IrPd3Al4 (R3) | r2SCAN meta-GGA | bulk modulus: 180 GPa
CaTi2Pd9 (P4/mmm) | r2SCAN meta-GGA | bulk modulus: 155 GPa
Sr4IrZn3 (Pmm2) | r2SCAN meta-GGA | bulk modulus: 31 GPa
Sr2Bi2O2Te3 (C2/m) | r²SCAN+rVV10 | bulk modulus: 38 GPa